Simulation summary

## ordered WVS₂.₅Te₁.₅ (Pm), -2.25% biaxial strain parallel to (100)
r2SCAN+D3(BJ) results
longest distance from V to its first shell of neighbours: 2.396 Å
strain normal to the (100) plane: 0.647 %

## VPd₅ (Cmmm), -0.8% biaxial strain parallel to (100)
r2SCAN meta-GGA results
longest distance from V to its first shell of neighbours: 2.755 Å
strain normal to the (100) plane: 1.053 %

## VHf2SeS5 (Cm), at 1 GPa
rVV10 results
longest distance from V to its first shell of neighbours: 2.499 Å
change in volume: -2.671 %

## YScTi₂V₂Ir₄ (C222), -4.5% biaxial strain parallel to (001)
r2SCAN meta-GGA results
longest distance from V to its first shell of neighbours: 2.450 Å
strain normal to the (001) plane: 5.580 %